{"formula": "LaIr2Ge2", "sg": "P4/nmm", "case": "(101) surface, ending in half a plane of La over IrGe", "xc": "DFT (r2SCAN)", "scalar surface stress ½ Tr f (positive if tensile) [N/m]": 1.7}
{"formula": "LaNiPN (101) surface", "sg": "P4/nmm", "case": "terminated by La over Ni", "xc": "DFT (r2SCAN)", "scalar surface stress ½ Tr f (positive if tensile) [N/m]": 0.4}
{"formula": "CsCl-type ZrRu (100) surface", "case": "terminated by a half layer of Ru over Zr", "xc": "DFT (r2SCAN)", "scalar surface stress ½ Tr f (positive if tensile) [N/m]": 1.8}
{"formula": "Ti₄TaC₄ (001) surface", "sg": "I4/m", "case": "terminated by Ti₄TaC₄ over Ti₄TaC₄", "xc": "DFT (r2SCAN)", "scalar surface stress ½ Tr f (positive if tensile) [N/m]": 3.9}
{"formula": "Y₃Pd₂Si₃ (010) surface", "sg": "Cmcm", "case": "terminated by 2 Y over 2 Si", "xc": "DFT (r2SCAN)", "scalar surface stress ½ Tr f (positive if tensile) [N/m]": 1.1}
{"formula": "BaH₂TeO₂F₄ (100) surface", "sg": "Pmn2₁", "case": "terminated by H over OF", "xc": "DFT (r2SCAN)", "scalar surface stress ½ Tr f (positive if tensile) [N/m]": 0.2}
{"formula": "NdPd₂Si₂ (101) surface", "sg": "I4/mmm", "case": "terminated by a half layer of Nd over Pd", "xc": "DFT (r2SCAN)", "scalar surface stress ½ Tr f (positive if tensile) [N/m]": 1.1}
{"formula": "Ca₅Si₃ (112) surface", "sg": "I4/mcm", "case": "terminated by a half layer of Ca over Ca", "xc": "DFT (r2SCAN)", "scalar surface stress ½ Tr f (positive if tensile) [N/m]": 0.7}
{"formula": "Sc₂C (011̄3) surface", "sg": "P3̄m1", "case": "terminated by a half layer of Sc over a half layer of C, a half layer of Sc and Sc", "xc": "DFT (r2SCAN)", "scalar surface stress ½ Tr f (positive if tensile) [N/m]": 1.0}
{"formula": "GdAl (110) surface", "sg": "Pbcm", "case": "terminated by Gd over Gd and Gd", "xc": "DFT (r2SCAN)", "scalar surface stress ½ Tr f (positive if tensile) [N/m]": 1.1}
{"formula": "SmBr₃ (001) surface", "sg": "Cmcm", "case": "terminated by Br over SmBr", "xc": "r2SCAN+rVV10", "remark": "4f levels left out", "scalar surface stress ½ Tr f (positive if tensile) [N/m]": 0.7}
{"formula": "Cr2GaN", "sg": "P63/mmc", "case": "(0001) surface, ending in half a plane of Ga over Cr", "xc": "DFT (r2SCAN)", "scalar surface stress ½ Tr f (positive if tensile) [N/m]": 2.2}
{"formula": "La₂CoGa₆ (110) surface", "sg": "Fm3̄m", "case": "terminated by 2 Ga over La₂CoGa₂", "xc": "DFT (r2SCAN)", "scalar surface stress ½ Tr f (positive if tensile) [N/m]": 0.4}
{"formula": "AlB2-type BaGa₂ (101̄0) surface", "case": "terminated by a half layer of Ba over Ga", "xc": "DFT (r2SCAN)", "scalar surface stress ½ Tr f (positive if tensile) [N/m]": -0.2}
{"formula": "Sc₂ZrZnN (101) surface", "sg": "P4/mmm", "case": "terminated by a half layer of ScZr over ScZnN", "xc": "DFT (r2SCAN)", "scalar surface stress ½ Tr f (positive if tensile) [N/m]": 2.2}
{"formula": "half-Heusler TaRuSb (100) surface", "case": "terminated by a half layer of Ru over TaSb", "xc": "DFT (r2SCAN)", "scalar surface stress ½ Tr f (positive if tensile) [N/m]": 1.9}
{"formula": "Y₁₀Sn₃Sb₃ (101̄0) surface", "sg": "P6̄2m", "case": "terminated by SnSb over 2 Y", "xc": "DFT (r2SCAN)", "scalar surface stress ½ Tr f (positive if tensile) [N/m]": 1.4}
{"formula": "LaOS (311) surface", "sg": "Cmce", "case": "terminated by O₂S over La₄S₂", "xc": "DFT (r2SCAN)", "scalar surface stress ½ Tr f (positive if tensile) [N/m]": 1.0}
{"formula": "Mg2CrRh5B2", "sg": "P4/mbm", "case": "(001) surface, ending in half a plane of Mg2CrB2 over 5 Rh", "xc": "DFT (r2SCAN)", "scalar surface stress ½ Tr f (positive if tensile) [N/m]": 1.5}
{"formula": "Pb₂(SO₄)F₂ (201̄) surface", "sg": "C2/c", "case": "terminated by O₂F over Pb", "xc": "DFT (r2SCAN)", "scalar surface stress ½ Tr f (positive if tensile) [N/m]": 0.7}
{"formula": "Fe₅Al₆ (123) surface", "sg": "Immm", "case": "terminated by Fe₂Al₃ over Fe", "xc": "DFT (r2SCAN)", "scalar surface stress ½ Tr f (positive if tensile) [N/m]": 2.0}
{"formula": "Hg₄Te₃Se (110) surface", "sg": "Pmn2₁", "case": "terminated by HgSe over HgTe", "xc": "r2SCAN+rVV10", "scalar surface stress ½ Tr f (positive if tensile) [N/m]": 0.2}
{"formula": "TiAu (101) surface", "sg": "P4/mmm", "case": "terminated by TiAu over TiAu", "xc": "DFT (r2SCAN)", "scalar surface stress ½ Tr f (positive if tensile) [N/m]": 1.7}
{"formula": "LaY3As4", "sg": "Cmmm", "case": "(201) surface, ending in LaY3As4 over LaY3As4", "xc": "r2SCAN+rVV10", "scalar surface stress ½ Tr f (positive if tensile) [N/m]": 1.3}
{"formula": "LiGaBr₄ (010) surface", "sg": "P2₁/c", "case": "terminated by 2 Br (out of GaBr₃) over GaBr (out of GaBr₃), Br, Li, Li, Br and GaBr₃", "xc": "r2SCAN+rVV10", "scalar surface stress ½ Tr f (positive if tensile) [N/m]": 0.0}
{"formula": "TbAuGe", "sg": "P63mc", "case": "(10-10) surface, ending in AuGe over 2 Tb", "xc": "DFT (r2SCAN)", "scalar surface stress ½ Tr f (positive if tensile) [N/m]": 1.5}
{"formula": "Dy₃SnC (111) surface", "sg": "Pm3̄m", "case": "terminated by a half layer of C over Dy₃Sn", "xc": "DFT (r2SCAN)", "scalar surface stress ½ Tr f (positive if tensile) [N/m]": 0.9}
{"formula": "In₃Te₄ (101̄4) surface", "sg": "R3̄m", "case": "terminated by a half layer of In over Te", "xc": "r2SCAN+rVV10", "scalar surface stress ½ Tr f (positive if tensile) [N/m]": 0.5}
{"formula": "ZrNF (100) surface", "sg": "P2₁/c", "case": "terminated by F over Zr", "xc": "DFT (r2SCAN)", "scalar surface stress ½ Tr f (positive if tensile) [N/m]": -3.9}
{"formula": "Ba5LaS6", "sg": "C2/m", "case": "(10-1) surface, ending in S over Ba5LaS4", "xc": "r2SCAN+rVV10", "scalar surface stress ½ Tr f (positive if tensile) [N/m]": 0.8}
{"formula": "LaIrPtAl₂ (100) surface", "sg": "P4/nmm", "case": "terminated by LaIrPtAl₂ over LaIrPtAl₂", "xc": "DFT (r2SCAN)", "scalar surface stress ½ Tr f (positive if tensile) [N/m]": 1.2}
{"formula": "La₃NiPd (001) surface", "sg": "C2/m", "case": "terminated by Pd over La", "xc": "DFT (r2SCAN)", "scalar surface stress ½ Tr f (positive if tensile) [N/m]": 0.3}